DFT results

compound  case  theory  remark  result
isolated neutral Cu–Lu atom pair  lowest electronic state found, relative to the separated-atom limit  scalar-relativistic CCSD(T)  not checked against measurements; less sure, as one determinant describes the pair poorly  interaction energy at a separation of 0.8 Å 396.0 eV; interaction energy at a separation of 0.9 Å 230.2 eV; interaction energy at a separation of 1 Å 138.5 eV; interaction energy at a separation of 1.1 Å 84.78 eV; interaction energy at a separation of 1.2 Å 52.19 eV; interaction energy at a separation of 1.3 Å 32.21 eV
an extra Ru atom in hydrogenated amorphous carbon (a-C:H) with 36% H  charge 0, mean over cells' lowest sites  DFT (r2SCAN)  not checked against measurements; the glass is a bond-switching model; the glass settled further in some cells  solution energy with respect to elemental bulk Ru 2.62 eV; solution energy relative to an isolated Ru atom -3.65 eV